Simulation summary

[LAK on r2SCAN geometries] low-density a-InGaZnO4 model with ρ = 5.53 g·cm⁻³, H atom (of a hydroxyl; nearest O at 0.964 and 2.24 Å; its O has Zn at 1.94 Å (which has 4 O), Ga at 2.02 Å (5 O)) at interstitial H (charge -1; as a hydroxyl; nearest metals Zn at 2.4 Å, Zn at 2.4 Å, Ga at 2.5 Å, In at 2.9 Å and Ga at 2.9 Å) (remark: such values missed their lab check, which had only other elements; a learned potential made the glass; metals trap two of the electrons, and in HSE06 such forms are almost never as stable as charge +1; includes a lasting rearrangement of the glass): C_Q (e²qQ/h) of ²H = 0.308 MHz, electric-field-gradient (EFG) asymmetry η = 0.06